Computed values

1. AsSe₃Sn, Ga replacing Sn in a sheet, 1 in 6: HSE06 total magnetization of the cell 1 μ_B, largest atomic spin magnetic moment 0.216 μ_B
2. rhombohedral Co₃GeRuSi₃ (space group R3, no. 146), Pd replacing Ru, 1 in 4: PBE total magnetization of the cell 1.602 μ_B, largest atomic spin magnetic moment 0.278 μ_B
3. Al5As4Sb (space group I-4), Te substituting for Sb, 1 in 4: PBEsol (remark: doubtful) total magnetization of the cell 0.012 μ_B, largest atomic spin magnetic moment 0.000 μ_B
4. monoclinic As₃Ga₂In (space group Cm, no. 8), neutral missing As atom (next to 1 Ga and 3 In), under +0.8% of biaxial strain in the (10-10) plane ({211} on the underlying cubic axes), 24-atom cell: r2SCAN (remark: doubtful: the moment doesn't fit the electron count, so bands are partly filled on this k-mesh) total magnetization of the cell 0.504 μ_B, largest atomic spin magnetic moment 0.043 μ_B
5. triclinic Al₃Ga₂InN₆ (space group P1, no. 1), neutral missing N atom (site 1 of 6), 24-atom cell: PBEsol (remark: doubtful: it relaxed to a cell whose proportions differ from the given one's by over 8%) total magnetization of the cell 0.287 μ_B, largest atomic spin magnetic moment 0.062 μ_B
6. Ba2LaTaO6 (space group R-3), Sn substituting for Ta, 1 in 4: r2SCAN total magnetization of the cell 1 μ_B, largest atomic spin magnetic moment 0.114 μ_B
7. monoclinic yttrium niobate (space group P2₁, no. 4), neutral missing Nb atom, 24-atom cell: r2SCAN total magnetization of the cell 1 μ_B, largest atomic spin magnetic moment 0.561 μ_B
8. hexagonal ordered Si₀.₅Ge₀.₅ (space group P6̄m2, no. 187), N replacing Ge, under +0.8% of biaxial strain in the (0001) plane, 1 in 18: LDA (remark: doubtful) total magnetization of the cell 0.367 μ_B, largest atomic spin magnetic moment 0.176 μ_B
9. trigonal SeSn₃Te₂ (space group P3̄m1, no. 164), Cl replacing Se, 1 in 4: PBE0 total magnetization of the cell 1 μ_B, largest atomic spin magnetic moment 0.045 μ_B
10. t-zirconia, Bi replacing Zr, 1 in 8: PBEsol total magnetization of the cell 1 μ_B, largest atomic spin magnetic moment 0.128 μ_B
11. RbFeTe2 (space group C2/c), neutral Te vacancy, 32-atom cell: PBE total magnetization of the cell 0.001 μ_B, largest atomic spin magnetic moment 2.955 μ_B
12. PbCdTe2 (space group R-3m), neutral Cd-on-Te antisite, 28-atom cell: WC total magnetization of the cell 0.004 μ_B, largest atomic spin magnetic moment 0.000 μ_B
13. orthorhombic lithium orthothioborate (space group Pnma, no. 62), Ge replacing B, 1 in 4: PBEsol total magnetization of the cell 1 μ_B, largest atomic spin magnetic moment 0.155 μ_B
14. InAlPAs (space group P3m1), neutral Al-on-P antisite (next to 3 Al and 1 In), 36-atom cell: rVV10 (remark: doubtful: the moment doesn't fit the electron count, so bands are partly filled on this k-mesh) total magnetization of the cell 1.635 μ_B, largest atomic spin magnetic moment 0.123 μ_B
15. α-quartz SiO2 (space group P3221), N substituting for O, 16.7% N: PBEsol total magnetization of the cell 1 μ_B
16. tetragonal Al₂GaInN₄ (space group P4̄2m, no. 111), neutral native N interstitial, 32-atom cell: LAK total magnetization of the cell 1 μ_B, largest atomic spin magnetic moment 0.378 μ_B
17. rhombohedral GeO₆SnZn₂ (space group R3, no. 146), N replacing O (4-fold site), 1 in 24: PBE total magnetization of the cell 1 μ_B, largest atomic spin magnetic moment 0.554 μ_B
18. rhombohedral MgO₆Si₂Zn (space group R3, no. 146), vanadium replacing Si (site 1 of 2), 25% V: PBE total magnetization of the cell 1 μ_B, largest atomic spin magnetic moment 1.065 μ_B
19. rhombohedral BaIPSr (space group R3m, no. 160), neutral missing Ba atom, 28-atom cell: PBE total magnetization of the cell 2 μ_B, largest atomic spin magnetic moment 0.550 μ_B
20. tetragonal CdGa₂GeN₄ (space group I4̄, no. 82), Ag replacing Cd, under +1.5% of biaxial strain in the (001) plane, 1 in 4: r2SCAN (remark: doubtful) total magnetization of the cell 0.334 μ_B, largest atomic spin magnetic moment 0.077 μ_B
21. tetragonal ordered W₀.₅Mo₀.₅O₃ (space group P4cc, no. 103), neutral missing W atom, 32-atom cell: PBE total magnetization of the cell 6 μ_B, largest atomic spin magnetic moment 1.331 μ_B
22. CuFeMn2O6 (space group R3), neutral O vacancy (3-fold site), 40-atom cell: WC total magnetization of the cell 6 μ_B, largest atomic spin magnetic moment 3.675 μ_B
23. TiSiC2 (space group Cm), As substituting for C (site 8 of 8), 1 in 24: r2SCAN total magnetization of the cell 1 μ_B, largest atomic spin magnetic moment 0.102 μ_B
24. CdMgS2 (space group P3m1), Mn substituting for Cd, 1 in 9: r2SCAN total magnetization of the cell 5 μ_B, largest atomic spin magnetic moment 4.219 μ_B